ordered BaZr$_{0.5}$Ti$_{0.5}$O$_{3}$ (Fm-3m, No. 225), biaxially strained by +1.5% in the (001) plane, cell otherwise fixed by SCAN → mean electron effective mass 0.69 electron masses
In4Te5S (Cm) by PBEsol → mean electron effective mass 0.09 electron masses
Cs$_{2}$FeCdGe$_{6}$N$_{6}$ (Fm-3m, No. 225) by TPSS → mean electron effective mass 0.61 electron masses
ordered In$_{0.25}$Ga$_{0.5}$Al$_{0.25}$Sb (R3m, No. 160) by r2SCAN (remark: doubtful: the gap is so narrow that the bands may be inverted) → mean electron effective mass 0.03 electron masses
ordered GaP$_{0.875}$Sb$_{0.125}$ (Cm, No. 8), +4.5% [010] uniaxial strain by PBE (remark: doubtful: the gap is so narrow that the bands may be inverted) → mean electron effective mass 0.16 electron masses
HfGeSi2O8 (Pmm2) by r2SCAN+rVV10 → mean electron effective mass 0.43 electron masses
Pb$_{3}$Zn$_{2}$SeTe$_{4}$ (C2/m, No. 12) by PBE → mean electron effective mass 0.28 electron masses
magnesite (MgCO3) (R-3c) by GLLB-SC → mean electron effective mass 1.76 electron masses